Computed values

| Crystal | System | Theory | Transition-state interatomic distance of the Ti–As bond made in the reaction [Å] | Transition-state interatomic distance of the Cl–In bond made in the reaction [Å] | TS bond length of the Ti–Cl bond that is cleaved [Å] | Lower-bound estimate of the transition structure's imaginary frequency [cm-1] |
|---|---|---|---|---|---|---|
| bare InAs(110) | reaction TiCl4 → TiCl3* + Cl* (dissociative adsorption), 1.57 nm² cell | r2SCAN+rVV10 | 2.45 | 2.45 | 3.15 | 73 |